Computed values

formula, space group, system, theory, remark, result
C16H10CdN4O2, #2, -, r2SCAN+D3(BJ), -, average volume per atom 10.0 Å³/atom
NaAlSe2, #164, -, SevenNet-0+D3(BJ) (machine-learned potential), without LO-TO splitting, top zone-centre optical mode 349 cm-1
monoclinic Cu2SiS3, -, at 10 GPa, r²SCAN, -, harmonic mean of the directional hole effective masses 0.685 m₀
Sr2Te3, #2, on the lattice of Sr2Se3, MGGAC, -, average electron effective mass 0.15 m₀
Ni3Cu7, #12, +2% biaxial strain in the (010) plane, GGA-PBEsol, -, D(E) averaged from about 0.2 eV below to about 0.2 eV above E_F 0.629 states/eV per atom; E_strain 4.024 meV/atom; average in-plane stress (tensile positive) 2.784 GPa
TiMoN2, #194, -, GGA-PBEsol, -, lowest optical phonon frequency at Γ (imaginary shown as negative) 137.9 cm-1
Ta4VFe5, #123, -, BEEF-vdW, doubtful, D(E) averaged from about 0.2 eV below to about 0.2 eV above E_F 0.846 states/eV per atom; spin polarisation of the electronic states near the Fermi level 66.80 %; maximum atom-resolved spin moment 1.412 Bohr magnetons
NiAu8, #139, +2% uniaxial strain along [100], EAM (force field), -, average volume per atom 16.4 Å³/atom
C8H4As2, #14, -, r2SCAN+D4, -, average electron effective mass 1.27 m₀
TaAs, P63/mmc, -, PET-OMAD-S (machine-learned potential), -, average volume per atom 21.2 Å³/atom
Sr2OTe, #129, at 6 GPa, GGA-PBEsol, -, threshold energy for strong absorption (10 per micrometer) 2.913 eV; optical reflectance for 589 nm light 21.92 %; real part of the complex refractive index at 589 nm 2.758; extinction coefficient at 589 nm 0.085; real part of the complex refractive index at 193 nm 1.848; extinction coefficient at 193 nm 1.877
V2TiReS8, Pmm2, Pmm2 order with 0% unlike pairs, HSE06+D3(BJ), -, calculated bandgap 0.00 eV
Fe2Ru4InGa, #123, -, LDA, -, net spin moment 0.75 μB/atom
In2GaAl2Sb5, #119, -, GGA-PBEsol, -, θ_D^el 234.6 K
InGa5P2Sb4, #156, -1.5% biaxial strain in the (0001) plane, SOGGA, -, average volume per atom 25.6 Å³/atom
Lu2S2Te, P-3m1, -, PET-OMat-S (machine-learned potential), -, shear modulus (VRH average) 21.89 GPa; aggregate Young's modulus Y (VRH) 59.20 GPa; elastic stiffness coefficient c11 93.21 GPa; elastic stiffness coefficient c12 58.68 GPa; elastic stiffness coefficient c13 51.91 GPa; elastic stiffness coefficient c33 89.50 GPa
Be2Hg3SSe4, #119, -, optPBE-vdW, without LO-TO splitting, top zone-centre optical mode 486 cm-1
Ga4AlAs3Sb2, #44, at 1 GPa, r²SCAN, -, average volume per atom 24.7 Å³/atom
LiSc2NbO6, #146, -, r²SCAN, -, average volume per atom 11.6 Å³/atom
Ag2YAsO4, P2/m, -, GGA-PBEsol, -, D(E) averaged from about 0.2 eV below to about 0.2 eV above E_F 0.066 states/eV per atom
Ag4Si3, I4mm, -, BEEF-vdW, -, average volume per atom 17.2 Å³/atom
Co2AlGe, #225, -, HSE06, doubtful: it includes the strain energy of another functional's geometry, ΔH_f -0.31 eV per atom
Cr2Pd3Pt3, Fmmm, spins alternating (100) planes, GGA-PBEsol, -, crystallographic density D_x 14.66 g/cc; average nearest-neighbour interatomic distance 2.715 Å
sodium tellurate, #63, -, MACE-MPA-0 (machine-learned potential), -, lowest optical phonon frequency at Γ (imaginary shown as negative) 17.20 cm-1